Computed values

TiGe2N4 in Fd-3m, cubic by DFT-r2SCAN => mass per unit volume 5.72 g cm⁻³, energy relative to competing phases 224 meV per atom, cohesive energy 4.97 eV per atom
Ti-Fe-Zn compound TiFe2Zn in Fm-3m, cubic by DFT-r2SCAN => mass per unit volume 6.98 g cm⁻³, energy relative to competing phases 163 meV per atom, cohesive energy 3.90 eV per atom, electronic density of states at the Fermi level N(E_F) 0.72 per eV per atom
TaMoO in P21/c by DFT-r2SCAN => mass per unit volume 11.29 g cm⁻³, electronic density of states at the Fermi level N(E_F) 0.36 per eV per atom
yttrium niobium fluoride YNbF6 in P4_2/mcm, tetragonal by DFT-r2SCAN => mass per unit volume 4.67 g cm⁻³, energy relative to competing phases 126 meV per atom, cohesive energy 5.65 eV per atom
HfGeAs2 in Pmmn, orthorhombic, NSP calculation by r²SCAN+rVV10 => mass per unit volume 8.85 g cm⁻³, cohesive energy 4.81 eV per atom, electronic density of states at the Fermi level N(E_F) 0.264 per eV per atom
Mn-Ni compound Mn3Ni in P6_3/mmc, hexagonal by DFT-r2SCAN => mass per unit volume 7.16 g cm⁻³, energy relative to competing phases 23 meV per atom, cohesive energy 3.71 eV per atom, electronic density of states at the Fermi level N(E_F) 0.43 per eV per atom
InNbWN4 in Pmma by DFT-r2SCAN => mass per unit volume 8.58 g cm⁻³, energy relative to competing phases 256 meV per atom, cohesive energy 5.52 eV per atom, electronic density of states at the Fermi level N(E_F) 0.29 per eV per atom
Cs7(CN)I6 in R3 by DFT-r2SCAN => mass per unit volume 4.27 g cm⁻³, energy relative to competing phases 28 meV per atom, cohesive energy 3.14 eV per atom
manganese arsenide Mn3As in P4/nmm, tetragonal by r²SCAN+rVV10 => mass per unit volume 6.58 g cm⁻³, cohesive energy 3.65 eV per atom, electronic density of states at the Fermi level N(E_F) 0.497 per eV per atom
scandium ruthenium molybdenum oxide ScRuMoO6 in P4_2nm, tetragonal by DFT-r2SCAN => mass per unit volume 5.53 g cm⁻³, energy relative to competing phases 77 meV per atom, cohesive energy 5.92 eV per atom, electronic density of states at the Fermi level N(E_F) 0.12 per eV per atom
scandium titanium manganese silicide Sc2TiMn3Si3 in Amm2, orthorhombic by DFT-r2SCAN => mass per unit volume 4.54 g cm⁻³, energy relative to competing phases 31 meV per atom, cohesive energy 4.69 eV per atom, electronic density of states at the Fermi level N(E_F) 0.56 per eV per atom
aluminum tantalum tungsten oxide AlTaWO7 in P2_1/c, monoclinic by r²SCAN+rVV10 => mass per unit volume 7.88 g cm⁻³, energy relative to competing phases 28 meV per atom, cohesive energy 6.91 eV per atom